Computed values

Formula & System & Theory & Δμ per cell along the outward normal (final minus initial surface, any gaseous product removed) [e Å] \\
\hline
Si(110) surface with each topmost Si atom bonded to one H atom & etch step (*Si)(*SiH)SiF2 + HF(g) + HF(g) → (*SiH)SiF3 + *SiH + HF(g) (HF breaking the Si-Si back bond, with a second HF as the proton's relay; once the site has reacted with 1 HF), supercell cross-section 1.25 nm² & r²SCAN+rVV10 & -0.17 \\